[r²SCAN+rVV10] glassy Se67Sb33 (remark: a learned potential made the glass): harmonic phonon specific heat at 500 K = 0.264 J/(g K), harmonic phonon specific heat at 600 K = 0.265 J/(g K)
[r²SCAN] non-crystalline Fe51Co34B15 (remark: a learned potential made the glass): harmonic phonon specific heat at 500 K = 0.473 J/(g K), harmonic phonon specific heat at 600 K = 0.481 J/(g K)
[r²SCAN+rVV10] glassy In0.43Ga0.4Zn0.17O1.415 (remark: a learned potential made the glass): harmonic phonon specific heat at 500 K = 0.489 J/(g K), harmonic phonon specific heat at 600 K = 0.504 J/(g K)
[r²SCAN+rVV10] glassy SiO2-BaO-GeO2-B2O3 (32.1 mol% BaO, 11.4 mol% GeO2 and 3.6 mol% B2O3, balance SiO2) (remark: a learned potential made the glass): harmonic phonon specific heat at 100 K = 0.223 J/(g K), harmonic phonon specific heat at 150 K = 0.311 J/(g K), harmonic phonon specific heat at 200 K = 0.380 J/(g K), harmonic phonon specific heat at 250 K = 0.436 J/(g K), harmonic phonon specific heat at 300 K = 0.482 J/(g K), harmonic phonon specific heat at 400 K = 0.550 J/(g K)
[r²SCAN] non-crystalline Co81P19 (remark: a learned potential made the glass; some cells are partly ordered): harmonic phonon specific heat at 500 K = 0.448 J/(g K), harmonic phonon specific heat at 600 K = 0.453 J/(g K)
[r²SCAN+rVV10] glassy Te86In14 (remark: a learned potential made the glass): harmonic phonon specific heat at 500 K = 0.197 J/(g K), harmonic phonon specific heat at 600 K = 0.197 J/(g K)
[r²SCAN+rVV10] amorphous Si60La24B16 oxide (remark: a learned potential made the glass): harmonic phonon specific heat at 100 K = 0.226 J/(g K), harmonic phonon specific heat at 150 K = 0.331 J/(g K), harmonic phonon specific heat at 200 K = 0.416 J/(g K), harmonic phonon specific heat at 250 K = 0.487 J/(g K), harmonic phonon specific heat at 300 K = 0.546 J/(g K), harmonic phonon specific heat at 400 K = 0.635 J/(g K)
[r²SCAN+rVV10] glassy HfO2-SiO2 (37 mol% SiO2, balance HfO2) (remark: a learned potential made the glass): harmonic phonon specific heat at 500 K = 0.411 J/(g K), harmonic phonon specific heat at 600 K = 0.430 J/(g K)
[r²SCAN+rVV10] glassy SiO2-Al2O3-B2O3-MgO (20.5 mol% MgO, 10.2 mol% Al2O3 and 10.2 mol% B2O3, balance SiO2) (remark: a learned potential made the glass): harmonic phonon specific heat at 100 K = 0.280 J/(g K), harmonic phonon specific heat at 150 K = 0.443 J/(g K), harmonic phonon specific heat at 200 K = 0.580 J/(g K), harmonic phonon specific heat at 250 K = 0.694 J/(g K), harmonic phonon specific heat at 300 K = 0.789 J/(g K), harmonic phonon specific heat at 400 K = 0.932 J/(g K)
[r²SCAN+rVV10] glassy Ge46Se31S12As11 (remark: a learned potential made the glass): harmonic phonon specific heat at 500 K = 0.348 J/(g K), harmonic phonon specific heat at 600 K = 0.351 J/(g K)
[r²SCAN+rVV10] glassy Te49Se39Si12 (remark: a learned potential made the glass): harmonic phonon specific heat at 100 K = 0.189 J/(g K), harmonic phonon specific heat at 150 K = 0.216 J/(g K), harmonic phonon specific heat at 200 K = 0.230 J/(g K), harmonic phonon specific heat at 250 K = 0.238 J/(g K), harmonic phonon specific heat at 300 K = 0.244 J/(g K), harmonic phonon specific heat at 400 K = 0.249 J/(g K)
[r²SCAN+rVV10] glassy Al0.6La0.33Mg0.07O1.05N0.28 (remark: a learned potential made the glass): harmonic phonon specific heat at 500 K = 0.597 J/(g K), harmonic phonon specific heat at 600 K = 0.622 J/(g K)